Simulation summary

Compound & System & Theory & Remark & Result \\
\hline
hydroxylated (101) face of α-cristobalite SiO$_{2}$ with 4.9 OH nm⁻² present as single silanols & band of the O-H stretch of hydrogen-bonded OH bonded to Si (the higher in wavenumber of 2 such; one mode per cell) at the reacting site after the step O-SiMe3* + SiH2(NEt2)2 → O-SiH2(NEt2)* + SiMe3(NEt2) (earlier: SiMe3(NMe2) binds at O-H and loses NMe2 as HNMe2), simulation cell of 1.6 nm² & r2SCAN+rVV10 & the product may have lower forms & bond length averaged over the stretching bonds 0.975 Å; Cartesian spring constant between the bonded atoms along the internuclear axis 44.0 eV/Å²; hydrogen-bonding distance r(H···O) 2.06 Å \\
amorphous Si3N4 with 4.3 F and 4.3 NH per nm² & band of the Si-N stretch of NH bonded to two Si (mixed with the Si-F stretch of F bonded to Si; one mode per cell), simulation cell of 1.2 nm² & r2SCAN+rVV10 & one small patch, and a learned potential made the glass & bond length averaged over the stretching bonds 1.691 Å; Cartesian spring constant between the bonded atoms along the internuclear axis 23.2 eV/Å²; proportion of the band due to the named motion 40 % \\
otherwise H-terminated Si(110) & band of the Si-H stretch of SiH bonded to three Si (one mode per cell) at the reacting site after the step Si2H6(g) → SiH3* + SiH3* (at two bonded surface atoms (bare Si and bare Ge)), simulation cell of 1.3 nm² & PBEsol & the product may have lower forms & bond length averaged over the stretching bonds 1.506 Å \\